Pa2Se4Cl (space group No. 46) / r2SCAN+rVV10 / average net Bader charge per Pa atom: 2.14 e / average net Bader charge per Se atom: -0.91 e / average net Bader charge per Cl atom: -0.65 e
Sn2Ti3ScN2 (space group No. 156) / r²SCAN / average net Bader charge per Sc atom: 1.53 e / average net Bader charge per Ti atom: 1.45 e / average net Bader charge per Sn atom: -0.97 e / average net Bader charge per N atom: -1.97 e
Ta2Mg2CuO8 (space group No. 15) / r2SCAN+U / average net Bader charge per Cu atom: 1.35 e / average net Bader charge per Mg atom: 1.76 e / average net Bader charge per Ta atom: 2.98 e / average net Bader charge per O atom: -1.35 e
OsRa3O6 (space group No. 87) / r²SCAN / average net Bader charge per Ra atom: 1.61 e / average net Bader charge per Os atom: 2.56 e / average net Bader charge per O atom: -1.23 e